| Crystal | Symmetry | System | Functional | Remark | Result |
|---|---|---|---|---|---|
| diamond cubic Si | Fd-3m, cubic | substitutional arsenic dopant adjacent to carbon in an interstitial position (As<sub>Si</sub>–C<sub>i</sub>), charge 0, spin 1/2, about Cs symmetry, nucleus: Si with 3 Si at 2.31 to 2.37 Å and 1 As at 2.34 Å, 3.36 Å from the atom with the most spin, mean of 2 alike | HSE06 | sensitive to the k-mesh; the isotropic part lacks core polarization | weakest principal silicon-29 hyperfine coupling -27.5 MHz; ²⁹Si principal hyperfine coupling constant (intermediate in magnitude) -28.2 MHz; largest-magnitude principal component of A(²⁹Si) -44.3 MHz |
| Ru(cymene)(chd) adsorbed on Ru(10-15) | - | chd: 1,3-cyclohexadiene, cymene: p-cymene | detailed balance with unit sticking on r2SCAN+rVV10//rev-vdW-DF2 | the same calculation in rev-vdW-DF2 missed its lab check on binding energies | log10 k<sub>des</sub> (s⁻¹) at 200 °C -49.8; log10 k<sub>des</sub> (s⁻¹) at 300 °C -37.7; log10 k<sub>des</sub> (s⁻¹) at 400 °C -29.3 |
| the gas-phase dissociation HSO2 → S(O)H + O | - | - | PBE0-D3(BJ)//ωB97X-D3(BJ) | not checked against measurements | dissociation energy at 0 K 3.81 eV |
| AlCl4 adsorbed on Al/Co-terminated CoAl(110) | - | - | rev-vdW-DF2 | a bond is so stretched that an adsorbate may be little more than its pieces; some starts fell apart, so it may be short-lived | shortest Al–Co bond length between adsorbate and surface 2.47 Å; minimum Al-Al bond length between adsorbate and surface 2.85 Å; shortest Cl–Co bond length between adsorbate and surface 2.31 Å; shortest Cl–Al bond length between adsorbate and surface 2.44 Å; largest Al-Cl bond length inside the adsorbate 2.15 Å |
| heavily doped InGaZnO<sub>4</sub> (R3m) in which 3.1×10²¹ silicon atoms per cm³ replace 25% of the gallium atoms | - | crystal with Ga and Zn in separate layers, periodic array of neutral dopants, at the undoped r2SCAN lattice, no spin-orbit coupling | LAK on r2SCAN geometries | the same calculation in HSE06 missed its lab check | computed E<sub>g</sub>(doped) − E<sub>g</sub>(undoped), taken between host-like band edges 0.018 eV |
| 4H-SiC | P6<sub>3</sub>mc, hexagonal | carbon interstitial adjacent to oxygen in an interstitial position (C<sub>i</sub>–O<sub>i</sub>), 4H polytype, charge +1, Cs symmetry, local vibrational mode: the highest of 4, mainly a stretch of C-C | RPBE at r2SCAN's lattice | - | harmonic frequency 1418 cm-1 |
| 2H-WSe<sub>2</sub> | - | antimony dopant on a tungsten site (SbW) | DD-RSH-CAM | this method missed its lab check on levels | ZPL energy for electron capture by the 0 charge state 0.96 eV; relaxation energy E<sub>rel</sub> (electron capture, initial charge 0) 0.05 eV; free-to-bound emission peak (radiative electron capture, initial q = 0) 0.91 eV; full width at half maximum of the emission band at room temperature for electron capture at charge 0 0.12 eV |
| gas-phase ion-pair formation e⁻ + ZrCl4(OMe2) → ZrCl3(OMe2)⁺ + Cl⁻ + e⁻ | - | - | B2GP-PLYP-D3(BJ)//ωB97X-D3(BJ) | not checked against measurements | 0 K thermochemical threshold energy 7.13 eV |
| Si<sub>52</sub>N<sub>56</sub>H<sub>16</sub> model of Si-rich a-SiN:H with 13% hydrogen content | - | reaction Si-N + H2O → Si-OH + H-N of one molecule with one Si-N bond, at one 1.71 Å bond picked as typical, with the attacked Si bonded to 4 N, and the leaving N to 3 Si at angles of 105° and 117° to the bond, with the molecule beside it, before it reacts | r2SCAN+rVV10 | the glass is a bond-switching model | leaving-group distance d(Si–N_lg) at the attacked Si 1.71 Å; d(Si–O) between the attacked atom and the O from the molecule 3.89 Å; r(O_mol···H_transferred) 0.97 Å; N(leaving)–H(transferred) distance 4.05 Å |
| the reaction ZnCl* → Zn* + Cl* on Co(0001) | - | - | r2SCAN+rVV10//rev-vdW-DF2 | the same calculation in rev-vdW-DF2 missed its lab check; no saddle was found on the path | E<sub>max</sub>(proposed path) − E(adsorbed reactant) 0.22 eV |
| adsorbed HI on Cu(111) | - | - | detailed balance with unit sticking on r2SCAN+rVV10//rev-vdW-DF2 | the same calculation in rev-vdW-DF2 missed its lab check on binding energies | log10 k<sub>des</sub> (s⁻¹) at 200 °C 9.6; log10 k<sub>des</sub> (s⁻¹) at 300 °C 10.2; log10 k<sub>des</sub> (s⁻¹) at 400 °C 10.7 |
| zinc-blende AlAs | F-43m | H on As's site, neutral, H relaxed off the site, like an interstitial beside a vacancy | PBEsol (partly with r2SCAN force constants) + T-matrix and Boltzmann transport | the same calculation in r2SCAN missed its lab check | phononic thermal conductivity at room temperature with 1 × 10¹⁷ defects per cubic centimeter 70.2 W/(m K); κ<sub>lat</sub>(300 K) at a defect concentration of 1×10¹⁸ cm⁻³ 67.2 W/(m K); lattice thermal conductivity (LTC) with 1 × 10^19 defects/cm^3 at room temperature 50.4 W/(m K); lattice thermal conductivity (LTC) with 1 × 10^20 defects/cm^3 at room temperature 21.8 W/(m K); κ<sub>lat</sub>(300 K) at a defect concentration of 1×10²¹ cm⁻³ 7.23 W/(m K) |